First-principles data

Task: estimate the DFT (PBEsol) result for Ti3Ru4 (I4/mmm).
Answer: DOS within ~0.2 eV of E_F 1.027 states/eV per atom

Task: estimate the TM result for CrB-type YSi (Cmcm).
Answer: DOS within ~0.2 eV of E_F 0.512 states/eV per atom and average band velocity magnitude at E_F 4.556 10⁵ m/s

Task: estimate the rev-vdW-DF2 result for ZrVW (Imma) (+2.4% uniaxial strain parallel to [001]).
Answer: DOS within ~0.2 eV of E_F 1.160 states/eV per atom

Q: What does vdW-DF-cx give for Sc2LiCu2 (I4/mmm) (in the Sc2PtCu2 lattice)?
A: The DOS within ~0.2 eV of E_F is 0.610 states/eV per atom.

Task: estimate the DFT (PBEsol) result for IrNiCuAl2 (P3m1) (P = 3 GPa).
Answer: DOS within ~0.2 eV of E_F 0.443 states/eV per atom

Task: estimate the DFT-LDA result for HfZr2NiSi4 (Pm).
Answer: DOS within ~0.2 eV of E_F 0.554 states/eV per atom

Task: estimate the r2SCAN+SOC result for Ta2Re4W (C2/m).
Answer: DOS within ~0.2 eV of E_F 0.626 states/eV per atom

Q: What does PBEsol+SOC give for Ti2Mn4Al3 (P-3m1)?
A: The DOS within ~0.2 eV of E_F is 0.571 states/eV per atom, the maximum spin magnetic moment on a single atom is 1.465 μ_B and the magnitude of the largest atomic orbital magnetic moment is 0.038 μ_B.

Q: What does r2SCAN+D3(BJ)-ATM+SOC give for φ-AgIn2 (I4/mcm) (+0.5% uniaxial strain parallel to [110])?
A: The DOS within ~0.2 eV of E_F is 0.379 states/eV per atom.

Task: estimate the DFT (PBEsol) result for Sr2ScCuO6 (Fm-3m) (in the Sr2ScAuO6 lattice).
Answer: DOS within ~0.2 eV of E_F 0.687 states/eV per atom

Q: What does SG4 give for MoW2C (Cmcm)?
A: The DOS within ~0.2 eV of E_F is 0.547 states/eV per atom.

Task: estimate the r2SCAN meta-GGA result for V2Pt3 (Immm) (P = 1.5 GPa).
Answer: DOS within ~0.2 eV of E_F 0.788 states/eV per atom

Q: What does BEEF-vdW give for TiCu5 (F-43m) (+0.5% uniaxial strain parallel to [110])?
A: The DOS within ~0.2 eV of E_F is 0.713 states/eV per atom, the strain energy is 0.142 meV per atom and the axial stress under uniaxial loading (tensile positive) is 0.784 GPa.

Task: estimate the WC result for Ni7Ge (Fm-3m).
Answer: DOS within ~0.2 eV of E_F 1.323 states/eV per atom, near-E_F spin polarization -62.62 % and maximum spin magnetic moment on a single atom 0.558 μ_B

Task: estimate the r2SCAN meta-GGA result for Co2PtNi (Amm2) ((100) in-plane biaxial strain of -4.5%, no out-of-plane cell relaxation) (remark: doubtful: the average over energy may be far from the value at the Fermi level itself, and can even change the other way).
Answer: DOS within ~0.2 eV of E_F 0.766 states/eV per atom and near-E_F spin polarization -67.52 %

Q: What does mBEEF give for BaOsN3 (Pmc21) (in the BaFeN3 lattice)?
A: The DOS within ~0.2 eV of E_F is 0.233 states/eV per atom.